Computed values

monoclinic HgPSeS₂ (C2/m, no. 12), lattice parameters set to ZnPSeS₂ values by rVV10 (remark: without LO-TO splitting) => highest optical phonon frequency at Γ 552 cm⁻¹